Computed values

| Crystal | Symmetry | Functional | Remark | net magnetic moment μ [Bohr magnetons per atom] |
|---|---|---|---|---|
| Ac2MgO4 | I4/mmm | DFT-HSE06 | - | 0.00 |
| AgAl3As2S2 | P-4m2 | DFT-r2SCAN | - | 0.00 |
| thallium yttrium selenide TlYSe2 | P-3m1 | HSE06+D3 | - | 0.00 |
| barium molybdenum oxide Ba2MoO4 | I4/mmm | DFT-r2SCAN | - | 0.00 |
| Zn5OS4 | P1 | DFT-r2SCAN | - | 0.00 |
| NaIn5Se8 | F-43m | r²SCAN+rVV10 | - | 0.00 |
| TaNb3Fe4Ru4Al4 | P-43m | DFT-r2SCAN | - | 0.00 |
| Rb2Zn6O7 | Pnnm | r²SCAN+rVV10 | - | 0.00 |
| KBa16Bi7In7IO48 | F-43m | r²SCANh | - | 0.00 |
| La8PdTa6MoO32 | P1 | r²SCANh | - | 0.00 |
| barium bismuth oxide Ba7Bi3O2 | I4/mmm | r²SCAN+rVV10 | - | 0.00 |
| terbium magnesium aluminum telluride TbMgAlTe4 | Pnma | r²SCAN+rVV10 | 4f moments left out | 0.00 |